* BaPt₂ [Fd3̄m, #227], (111) face: DFT-r2SCAN surface energy σ 0.9 J m-2
* ScPd4Au3 [I4/mmm]: DFT-r2SCAN enthalpy of formation -0.5 eV atom⁻¹
* calcite-type AlBO3 [R-3c]: a learned potential, quasi-harmonic to first order, on a structure that the potential relaxed and DFT didn't α_L (directional avg., 300 K, ML potential) 5.1 10⁻⁶/K, mean linear thermal expansion coefficient from 300 to 1000 K predicted by a machine-learning potential 7.0 10⁻⁶/K, Grüneisen γ (300 K, ML potential) 1.16, constant-volume temperature derivative of pressure at 300 K from a machine-learned force field 3.36 MPa/K, axial thermal expansivity along a at T = 300 K using a machine-learned force field 3.2 10⁻⁶/K, coefficient of thermal expansion in the b direction at 300 K calculated with a machine learning interatomic potential 3.2 10⁻⁶/K
* SrEr2O4 [Pnma]: r2SCAN+rVV10 enthalpy of formation -3.8 eV atom⁻¹
* BaO₁₃Ti₆ [P1̄, #2], Bi substituting for Ti: the study of a defect (r2SCAN, against HSE06's band edges) defect formation energy at mid-gap under the most favorable growth conditions 1.76 eV
* LiS₄Ti₂ [C2/m, #12], (100) face: DFT-r2SCAN work function 3.2 eV
* AlNTi₃ [Pm3̄m, #221], (100) face: DFT-r2SCAN (remark: on the TiAl side of (100), next to Ti) E_a(H₂O* dissociation, r2SCAN) 0.63 eV, r2SCAN TS energy for H₂O dissociation relative to the gas-phase molecule and clean surface -0.312 eV
* clinopyroxene ZnSiO3 [C2/c]: G0W0 with spin-orbit coupling calculated E_gap 6.6 eV
* CsGaP [Immm, #71]: r2SCANh volume 33 A^3/atom
* SrCu [Pm-3m]: r2SCAN+rVV10 enthalpy of formation 0.1 eV atom⁻¹
* Hf₂LiN₃ [Cmcm, #63], (010) face: DFT-r2SCAN surface energy σ 1.4 J m-2
* Ba₂GaNSn [P2₁/m, #11], (101̄) face: DFT-r2SCAN work function 3.0 eV
* Zn8Si8BiSb3As12 [C2]: r2SCANh net spin moment 0.0 Bohr magnetons per atom
* Te₂Y [P4/nmm, #129]: r2SCAN+rVV10 volume 29 A^3/atom
* wurtzite ILi: r2SCAN+rVV10 shear modulus of elasticity 5 GPa, modulus of elasticity 15 GPa [expt.: ILi (NaCl structure, Fm-3m): shear modulus 10.89 GPa (polycrystal, 298 K, Voigt-Reuss-Hill average of single-crystal constants, from single-crystal elastic constants), Young's modulus 27.45 GPa (polycrystal, 298 K, Voigt-Reuss-Hill average of single-crystal constants, from single-crystal elastic constants)]
* As₂Cu₃K₃ [R3̄m, #166], (0001) face: DFT-r2SCAN (remark: may be polar) surface energy σ 0.4 J m-2
* GeTi₅ [Cmmm, #65], (100) face: DFT-r2SCAN surface energy σ 1.8 J m-2
* SSe₂Zr [P2₁/m, #11]: G0W0 with spin-orbit coupling calculated E_gap 1.5 eV
* Ba8GaRh7F40 [P-1]: DFT-r2SCAN volume 14 A^3/atom
* ReBe16Sn15As32 [P-4]: DFT-r2SCAN (remark: the magnetic order is undecided) net spin moment 0.0 Bohr magnetons per atom
* Ba₄O₁₀Zr₃ [I4/mmm, #139], (001) face: HSE06, as a correction to r2SCAN+rVV10 HSE06-calculated ionization energy (IE) 4.75 eV, EA (HSE06) 0.04 eV
* Al5O3N3 [Pmm2]: DFT-r2SCAN ρ_calc 3.01 g/cc, energy above the convex hull of competing phases 117 meV per atom, cohesive energy 5.99 eV atom⁻¹
* BeCd₄Te₅ [I4̄, #82], (132) face: band alignment in G0W0 (on r2SCAN's bands) quasiparticle ionisation energy (IE) from G_0W_0 6.34 eV, depth of the G0W0 quasiparticle conduction band edge below the vacuum level 4.15 eV, E_v(CdTe) − E_v (G0W0, lowest-energy facet) 0.05 eV, G0W0 limiting barrier height from CdTe 0.05 eV, G₀W₀ CBO vs. CdTe at the lowest-energy facet 0.34 eV
* M'-O₄TaY: HSE06 (on a learned potential's structures, which DFT didn't relax again where its forces were small, with any size correction from that potential's own relaxations, and in HSE06's lattice) HSE06-calculated migration energy E_m of Cu_i along the easiest route 0.595 eV
* GeS₃Tl₂ [P1̄, #2]: DFT-r2SCAN net spin moment 0.0 Bohr magnetons per atom
* petzite (Ag₃AuTe₂): r2SCAN+rVV10 ρ_calc 9.23 g/cc, energy above the convex hull of competing phases 2 meV per atom, cohesive energy 3.11 eV atom⁻¹ [expt.: density 9.214 g/cm³ (petzite, X-ray)]
* η2-AlCu [C2/m, #12]: DFT-r2SCAN average energy of a set of vacancies 0.74 eV
* SnSb3 [R-3m], (10-14) surface: RPBE (remark: relaxed again to a volume 9% larger than its try's) ΔE_O (RPBE) 0.93 eV
* Bi₄LiPt₂ [R3̄m, #166]: optB86b-vdW net spin moment 0.0 Bohr magnetons per atom
* IrNaO₄Y [Pnma, #62], (102) face: DFT-r2SCAN work function 4.5 eV
* Th2TiO6 [P212121]: r2SCAN+U net spin moment 0.0 Bohr magnetons per atom
* Ti4VSi3 [P-31m]: DFT-r2SCAN (remark: the magnetic order is undecided) maximum local magnetic moment 0.26 μB, volume magnetization μ_0M 0.03 T, absolute value of the spin polarization at E_F 9 %, energy gain of the FM state over the most stable alternative spin configuration 1 meV per magnetic atom